First-principles data

Calculations on Li4AsH (I41/a) with PET-MAD-S 1.6 (machine-learned potential) yield an average volume per atom of 15.3 Å³ per atom.